crystal	space group	functional	result
Fr3AgF4	Immm	r2SCAN	n-type DOS effective mass 0.48 m₀; conduction-band effective DOS at 300 K 8.4e+18 cm^-3; splitting between the lowest and second-lowest conduction bands 2.13 eV; m_h* (DOS) 25 m₀; N_v at 300 K 3.2e+21 cm^-3; ΔE(VB1–VB2) 1.19 eV
Na3Tl3HgBr8	R-3m	r²SCAN+rVV10	n-type DOS effective mass 0.81 m₀; conduction-band effective DOS at 300 K 1.8e+19 cm^-3; splitting between the lowest and second-lowest conduction bands 1.01 eV; effective mass of holes 0.89 m₀; m_h* (DOS) 1.3 m₀; N_v at 300 K 3.7e+19 cm^-3
Zn2SnS4	P-42m	r2SCAN	n-type DOS effective mass 0.25 m₀; conduction-band effective DOS at 300 K 3.2e+18 cm^-3; splitting between the lowest and second-lowest conduction bands 1.62 eV; effective mass of holes 0.96 m₀; m_h* (DOS) 1.2 m₀; N_v at 300 K 3.1e+19 cm^-3
Li3Cr3SiO8	R-3m	r²SCAN+U	n-type DOS effective mass 4.2 m₀; conduction-band effective DOS at 300 K 2.2e+20 cm^-3; ΔE to next CB (same spin) 0.10 eV; effective mass of holes 4.9 m₀; m_h* (DOS) 5.5 m₀; N_v at 300 K 3.3e+20 cm^-3
SrCd(OH)2Cl2	P3m1	r²SCAN+rVV10	n-type DOS effective mass 0.47 m₀; conduction-band effective DOS at 300 K 8e+18 cm^-3; splitting between the lowest and second-lowest conduction bands 2.59 eV; effective mass of holes 4.1 m₀; m_h* (DOS) 13 m₀; N_v at 300 K 1.2e+21 cm^-3
alpha-CoV2O6	-	r²SCAN+U	n-type DOS effective mass 12 m₀; conduction-band effective DOS at 300 K 1.1e+21 cm^-3; ΔE to next CB (same spin) 0.00 eV; effective mass of holes 14 m₀; m_h* (DOS) 15 m₀; N_v at 300 K 1.5e+21 cm^-3
ErPO4	I41/amd	r2SCAN	n-type DOS effective mass 2.0 m₀; conduction-band effective DOS at 300 K 7e+19 cm^-3; splitting between the lowest and second-lowest conduction bands 0.13 eV; effective mass of holes 3.0 m₀; m_h* (DOS) 4.1 m₀; N_v at 300 K 2.1e+20 cm^-3
C8H8N6NiS2	P21/c	r²SCAN+rVV10	n-type DOS effective mass 11 m₀; conduction-band effective DOS at 300 K 9.3e+20 cm^-3; ΔE to next CB (same spin) 0.00 eV; separation between the spin-up and spin-down conduction band minima 2.07 eV; effective mass of holes 4.9 m₀; m_h* (DOS) 5.0 m₀
Sr3Fe2IrO9	C2/m	r²SCAN+U	n-type DOS effective mass 2.4 m₀; conduction-band effective DOS at 300 K 9.1e+19 cm^-3; ΔE to next CB (same spin) 0.31 eV; effective mass of holes 2.6 m₀; m_h* (DOS) 2.7 m₀; N_v at 300 K 1.1e+20 cm^-3
LiH2AsO4	Pna21	r2SCAN	n-type DOS effective mass 0.59 m₀; conduction-band effective DOS at 300 K 1.1e+19 cm^-3; splitting between the lowest and second-lowest conduction bands 1.51 eV; effective mass of holes 17 m₀; m_h* (DOS) 15 m₀; N_v at 300 K 1.5e+21 cm^-3
C2H5O6P	P21/c	r²SCAN+rVV10	n-type DOS effective mass 14 m₀; conduction-band effective DOS at 300 K 1.3e+21 cm^-3; splitting between the lowest and second-lowest conduction bands 0.00 eV; effective mass of holes 14 m₀; m_h* (DOS) 14 m₀; N_v at 300 K 1.2e+21 cm^-3
Li3Tl3MgBr8	R-3m	r²SCAN+rVV10	n-type DOS effective mass 0.42 m₀; conduction-band effective DOS at 300 K 6.9e+18 cm^-3; splitting between the lowest and second-lowest conduction bands 0.82 eV; effective mass of holes 0.69 m₀; m_h* (DOS) 1.1 m₀; N_v at 300 K 2.9e+19 cm^-3
C12H11NO3S2	P21	r²SCAN+rVV10	n-type DOS effective mass 20 m₀; conduction-band effective DOS at 300 K 2.2e+21 cm^-3; splitting between the lowest and second-lowest conduction bands 0.00 eV; m_h* (DOS) 21 m₀; N_v at 300 K 2.5e+21 cm^-3; ΔE(VB1–VB2) 0.00 eV
CrO(PO4)	P-1	r²SCAN+U	n-type DOS effective mass 29 m₀; conduction-band effective DOS at 300 K 3.9e+21 cm^-3; ΔE to next CB (same spin) 0.00 eV; effective mass of holes 8.5 m₀; m_h* (DOS) 14 m₀; N_v at 300 K 1.3e+21 cm^-3
X1-Y2SiO5	-	r2SCAN	n-type DOS effective mass 1.5 m₀; conduction-band effective DOS at 300 K 4.7e+19 cm^-3; splitting between the lowest and second-lowest conduction bands 0.27 eV; effective mass of holes 3.6 m₀; m_h* (DOS) 7.2 m₀; N_v at 300 K 4.8e+20 cm^-3
Ca3MnI8	R-3m	r²SCAN+U+rVV10	n-type DOS effective mass 0.70 m₀; conduction-band effective DOS at 300 K 1.5e+19 cm^-3; ΔE to next CB (same spin) 0.13 eV; effective mass of holes 1.6 m₀; m_h* (DOS) 2.3 m₀; N_v at 300 K 8.8e+19 cm^-3
Li4MnTiW2O12	P1	r²SCAN+U	n-type DOS effective mass 2.0 m₀; conduction-band effective DOS at 300 K 7.3e+19 cm^-3; ΔE to next CB (same spin) 0.05 eV; effective mass of holes 9.3 m₀; m_h* (DOS) 11 m₀; N_v at 300 K 9.7e+20 cm^-3
Na3AgBr4	Pm-3m	r²SCAN+rVV10	n-type DOS effective mass 0.29 m₀; conduction-band effective DOS at 300 K 3.8e+18 cm^-3; splitting between the lowest and second-lowest conduction bands 2.32 eV; effective mass of holes 0.69 m₀; m_h* (DOS) 4.2 m₀; N_v at 300 K 2.2e+20 cm^-3
Rb2TiAt6	Fm-3m	r²SCAN+rVV10	n-type DOS effective mass 5.8 m₀; conduction-band effective DOS at 300 K 3.5e+20 cm^-3; splitting between the lowest and second-lowest conduction bands 0.00 eV; effective mass of holes 0.85 m₀; m_h* (DOS) 3.4 m₀; N_v at 300 K 1.6e+20 cm^-3
Sr5Ca3Mn7TiO24	Cm	r²SCAN+U	n-type DOS effective mass 1.4 m₀; conduction-band effective DOS at 300 K 4e+19 cm^-3; ΔE to next CB (same spin) 0.00 eV; separation between the spin-up and spin-down conduction band minima 0.00 eV; effective mass of holes 1.7 m₀; m_h* (DOS) 2.5 m₀
SmMo2SbO9	C2/c	r2SCAN	n-type DOS effective mass 3.4 m₀; conduction-band effective DOS at 300 K 1.6e+20 cm^-3; splitting between the lowest and second-lowest conduction bands 0.00 eV; effective mass of holes 12 m₀; m_h* (DOS) 7.6 m₀; N_v at 300 K 5.3e+20 cm^-3
SmCrTeO6	P-31c	r²SCAN+U	n-type DOS effective mass 0.93 m₀; conduction-band effective DOS at 300 K 2.3e+19 cm^-3; ΔE to next CB (same spin) 0.00 eV; effective mass of holes 5.3 m₀; m_h* (DOS) 6.2 m₀; N_v at 300 K 3.8e+20 cm^-3
Ho2O2(CN2)	P-3m1	r2SCAN	n-type DOS effective mass 0.73 m₀; conduction-band effective DOS at 300 K 1.6e+19 cm^-3; splitting between the lowest and second-lowest conduction bands 1.20 eV; effective mass of holes 2.9 m₀; m_h* (DOS) 7.8 m₀; N_v at 300 K 5.5e+20 cm^-3
LiNdTi2O6	Pmc21	r2SCAN	n-type DOS effective mass 7.3 m₀; conduction-band effective DOS at 300 K 4.9e+20 cm^-3; splitting between the lowest and second-lowest conduction bands 0.00 eV; effective mass of holes 5.0 m₀; m_h* (DOS) 8.6 m₀; N_v at 300 K 6.4e+20 cm^-3
NaCrSe2	R-3m	r2SCAN	n-type DOS effective mass 1.2 m₀; conduction-band effective DOS at 300 K 3.1e+19 cm^-3; ΔE to next CB (same spin) 0.83 eV; separation between the spin-up and spin-down conduction band minima 0.77 eV; effective mass of holes 2.1 m₀; m_h* (DOS) 2.5 m₀
RbLaSiTe4	P21/m	r²SCAN+rVV10	n-type DOS effective mass 0.65 m₀; conduction-band effective DOS at 300 K 1.3e+19 cm^-3; splitting between the lowest and second-lowest conduction bands 0.32 eV; effective mass of holes 0.53 m₀; m_h* (DOS) 0.95 m₀; N_v at 300 K 2.3e+19 cm^-3
C6H8N2O2S2	P21/c	r²SCAN+rVV10	n-type DOS effective mass 14 m₀; conduction-band effective DOS at 300 K 1.3e+21 cm^-3; splitting between the lowest and second-lowest conduction bands 0.00 eV; effective mass of holes 2.7 m₀; m_h* (DOS) 6.5 m₀; N_v at 300 K 4.1e+20 cm^-3
Tl2PuBr2Cl4	C2/m	r²SCAN+rVV10	n-type DOS effective mass 7.8 m₀; conduction-band effective DOS at 300 K 5.4e+20 cm^-3; ΔE to next CB (same spin) 0.23 eV; separation between the spin-up and spin-down conduction band minima 1.07 eV; effective mass of holes 6.5 m₀; m_h* (DOS) 4.9 m₀
Cs2AlPu3O12	R-3m	r2SCAN	n-type DOS effective mass 2.6 m₀; conduction-band effective DOS at 300 K 1e+20 cm^-3; ΔE to next CB (same spin) 0.05 eV; separation between the spin-up and spin-down conduction band minima 0.32 eV; effective mass of holes 39 m₀; m_h* (DOS) 17 m₀
CaInP	Pnma	r²SCAN+rVV10	n-type DOS effective mass 2.6 m₀; conduction-band effective DOS at 300 K 1e+20 cm^-3; splitting between the lowest and second-lowest conduction bands 0.00 eV; effective mass of holes 0.23 m₀; m_h* (DOS) 0.80 m₀; N_v at 300 K 1.8e+19 cm^-3
Sc2Te3	Fdd2	r²SCAN+rVV10	n-type DOS effective mass 4.4 m₀; conduction-band effective DOS at 300 K 2.3e+20 cm^-3; splitting between the lowest and second-lowest conduction bands 0.39 eV; effective mass of holes 0.70 m₀; m_h* (DOS) 1.2 m₀; N_v at 300 K 3.4e+19 cm^-3
Mg2PtO4	Imma	r2SCAN	n-type DOS effective mass 2.0 m₀; conduction-band effective DOS at 300 K 7.1e+19 cm^-3; splitting between the lowest and second-lowest conduction bands 0.00 eV; effective mass of holes 1.7 m₀; m_h* (DOS) 1.7 m₀; N_v at 300 K 5.6e+19 cm^-3